DFT results

Calculations on CaCu₆Ga₁₂ (R3̄m) with DFT (r2SCAN) yield a D(E_F) of 0.27 per eV per atom.
With DFT (r2SCAN), we obtain for Ca4PdCu3 (Pmm2) a D(E_F) of 0.40 per eV per atom.
Calculations on Ag₁₄AlSi (Amm2) with DFT (r2SCAN) yield a D(E_F) of 0.27 per eV per atom.
With DFT (r2SCAN), we obtain for NdMg₅Ni (Cmcm) a D(E_F) of 0.40 per eV per atom.
With DFT (r2SCAN), we obtain for CoRu3Ga4 (P4/mmm) a D(E_F) of 0.75 per eV per atom.
With DFT (r2SCAN), we obtain for Mg₆AlSn (Amm2) a D(E_F) of 0.35 per eV per atom.
With DFT (r2SCAN), we obtain for SrAu₈Bi₃ (R3m) a D(E_F) of 0.26 per eV per atom.
Calculations on Pt₅Bi₂ (C2/c) with DFT (r2SCAN) yield a D(E_F) of 0.55 per eV per atom.
Calculations on ScGeTe₃ (P2₁/m) with r²SCAN+rVV10 yield a D(E_F) of 0.37 per eV per atom.
With DFT (r2SCAN), we obtain for TaIrAl₂ (P4/mmm) a D(E_F) of 0.23 per eV per atom.
With DFT (r2SCAN), we obtain for Ni₃Al₄ (Ia3̄d) a D(E_F) of 0.32 per eV per atom.
With DFT (r2SCAN), we obtain for Sr₆Ag₅Sn (Cmmm) a D(E_F) of 0.60 per eV per atom.
Calculations on Ba₂Ni₄InSn (P3̄m1) with DFT (r2SCAN) yield a D(E_F) of 0.69 per eV per atom.
Calculations on MgIn5Ga (P4/mmm) with DFT (r2SCAN) yield a D(E_F) of 0.41 per eV per atom.
With DFT (r2SCAN), we obtain for Sr2RhAg (P21/m) a D(E_F) of 0.32 per eV per atom.
With DFT (r2SCAN), we obtain for Sc₆IrGe₂ (P6̄2m) a D(E_F) of 0.66 per eV per atom.